compound, symmetry, theory, mean V–neighbor distance (6 nearest neighbors) [Å]
V2Sn3Te10, C2/m, DFT-PBEsol, 2.688